First-principles data

gaseous 1-dimethylamino-2-propanol (Hdmap), N atom (bonded to 3 C), isolated molecule / r2SCAN on r2SCAN+rVV10 geometries / net Bader charge of the nitrogen atom in the ground state: -1.15 e / q_Bader(N) with the core hole (hole charge included): -1.14 e
the second intermediate in the aqueous cleavage of the Zr-O bond of Zr(OH)3-OSi(OH)3 (a cluster model of a silicate of Zr) by HF2⁻, 3 further explicit waters, etchant at 1 mol/L, a path on which the metal first binds the new group; at this point: with the bond whole and a new group other than water on the metal / B3LYP-D4/C-PCM / interatomic distance r(Zr-O) for the bond to the departing group: 2.044 angstrom